{"compound": "Co1 Ru1 Sn2", "space_group": "No. 4", "system": "biaxially strained by +1% in the (010) plane, cell otherwise fixed", "method": "GGA-PBE", "total magnetic moment per atom [μ_B/atom]": 0.26}
{"compound": "Fe3C2", "space_group": "I4/mmm", "method": "GGA-PBE", "total magnetic moment per atom [μ_B/atom]": 0.83}
{"compound": "PdFe", "space_group": "Pm-3m", "system": "on the lattice of CoFe", "method": "r²SCAN", "total magnetic moment per atom [μ_B/atom]": 1.68, "lab value": "unstrained PdFe (disordered fcc, Fm-3m): saturation moment per atom 1.5 μB (298 K, atomically disordered)"}
{"compound": "Co1 Ge1 Pt1 Si1", "space_group": "No. 25", "method": "WC", "total magnetic moment per atom [μ_B/atom]": 0.06}